First-principles data

Crystal	System	Method	Remark	Binding energy Eb of the oxygen 1s level with respect to the vacuum level of the surface without adsorbates (calibrated to one measured line) [eV]	XPS chemical shift of O 1s from the substrate component [eV]	O 1s core-level shift excluding final-state screening, relative to the same line of the substrate [eV]	O 1s final-state shift vs. the substrate line [eV]
OH-terminated m-HfO2(001) (7.6 bridging OH nm⁻²)	surface O atom (bonded to 2 Hf, and to Al of the adsorbate; 0.6 Å below the adsorbate-free surface's top heavy atom) beside the adsorbed product of the step O-H* + AlCl3 → O-AlCl2* + HCl, areal coverage of 0.95 per square nanometer	r2SCAN ΔSCF on r2SCAN+rVV10 geometries	its lab check passed, but had no case like this; the product may have lower forms	535.30	0.00	-0.38	0.38